DFT results

| Compound | System | Functional | Remark | O K-edge onset (σ = 0.25 Mb, 1 eV broadening, calibrated to expt. ZnO peak, avg. of 16 sites) [eV] | Lowest O K-edge XAS onset energy among 16 sites (at a cross section of 0.25 Mb, broadened by 1 eV, aligned to the experimental ZnO peak) [eV] | O K-edge XAS leading-edge position at a cross section of 0.25 Mb, maximum over 16 absorbing sites, with 1 eV broadening and energies calibrated to the measured ZnO peak [eV] | O K-edge NEXAFS onset scatter (1σ, N = 16 sites) [eV] | Mean O K-edge leading-edge position at 0.25 Mb for the 3 sites with 2 In and 1 Zn in the first coordination shell (1 eV broadening, calibrated to the experimental ZnO peak position) [eV] | Mean O K-edge leading-edge position at 0.25 Mb for the 3 sites with 1 In and 1 Ga in the first coordination shell (1 eV broadening, calibrated to the experimental ZnO peak position) [eV] |
|---|---|---|---|---|---|---|---|---|---|
| InGaZnO4 (amorphous, quench rate = 270 K/ps) | hydroxyl's O at interstitial H (charge +1) | LAK with a full core hole on r2SCAN geometries | such values missed their lab check; a learned potential made the glass; some sites include a lasting rearrangement of the glass | 533.57 | 532.79 | 534.23 | 0.41 | 533.33 | 533.57 |